Simulation summary

Q: What does DFT-r2SCAN give for ScZr2Zn (P4mm)?
A: The interband part of Im ε(ω) at a photon energy of 3 eV is 14 and the interband part of Im ε(ω) at a photon energy of 5 eV is 7.1.

Task: estimate the DFT-r2SCAN result for Y$_{3}$Mg$_{3}$Pd$_{2}$Cu (P$\bar{6}$2m, no. 189).
Answer: interband part of Im ε(ω) at a photon energy of 0.5 eV 89, interband part of Im ε(ω) at a photon energy of 0.75 eV 69, interband part of Im ε(ω) at a photon energy of 1 eV 37, interband part of Im ε(ω) at a photon energy of 1.25 eV 20, interband part of Im ε(ω) at a photon energy of 1.5 eV 17 and interband part of Im ε(ω) at a photon energy of 2 eV 15

Task: estimate the DFT-r2SCAN result for Mg5Rh6P (Immm).
Answer: interband part of Im ε(ω) at a photon energy of 0.5 eV 45, interband part of Im ε(ω) at a photon energy of 0.75 eV 32, interband part of Im ε(ω) at a photon energy of 1 eV 29, interband part of Im ε(ω) at a photon energy of 1.25 eV 21, interband part of Im ε(ω) at a photon energy of 1.5 eV 20 and interband part of Im ε(ω) at a photon energy of 2 eV 16

Task: estimate the DFT-r2SCAN result for CaSc$_{2}$GaO (P4/mmm, no. 123).
Answer: interband part of Im ε(ω) at a photon energy of 3 eV 11 and interband part of Im ε(ω) at a photon energy of 5 eV 4.3

Q: What does DFT-r2SCAN give for NbGaAl (Cmcm, no. 63)?
A: The interband part of Im ε(ω) at a photon energy of 0.5 eV is 34, the interband part of Im ε(ω) at a photon energy of 0.75 eV is 27, the interband part of Im ε(ω) at a photon energy of 1 eV is 22, the interband part of Im ε(ω) at a photon energy of 1.25 eV is 17, the interband part of Im ε(ω) at a photon energy of 1.5 eV is 18 and the interband part of Im ε(ω) at a photon energy of 2 eV is 16.

Task: estimate the DFT-r2SCAN result for La$_{3}$Ni$_{2}$Cu$_{3}$ (Cmcm, no. 63).
Answer: interband part of Im ε(ω) at a photon energy of 0.5 eV 82, interband part of Im ε(ω) at a photon energy of 0.75 eV 50, interband part of Im ε(ω) at a photon energy of 1 eV 41, interband part of Im ε(ω) at a photon energy of 1.25 eV 32, interband part of Im ε(ω) at a photon energy of 1.5 eV 25 and interband part of Im ε(ω) at a photon energy of 2 eV 18

Q: What does r2SCAN+rVV10 give for Ba2TaAs3 (Cmcm)?
A: The interband part of Im ε(ω) at a photon energy of 0.5 eV is 1.7, the interband part of Im ε(ω) at a photon energy of 0.75 eV is 6.3, the interband part of Im ε(ω) at a photon energy of 1 eV is 3.1, the interband part of Im ε(ω) at a photon energy of 1.25 eV is 4.3, the interband part of Im ε(ω) at a photon energy of 1.5 eV is 5.9 and the interband part of Im ε(ω) at a photon energy of 2 eV is 9.1.

Q: What does DFT-r2SCAN give for Ti2VNi (P4/mmm)?
A: The interband part of Im ε(ω) at a photon energy of 0.5 eV is 93, the interband part of Im ε(ω) at a photon energy of 0.75 eV is 42, the interband part of Im ε(ω) at a photon energy of 1 eV is 35, the interband part of Im ε(ω) at a photon energy of 1.25 eV is 34, the interband part of Im ε(ω) at a photon energy of 1.5 eV is 33 and the interband part of Im ε(ω) at a photon energy of 2 eV is 18.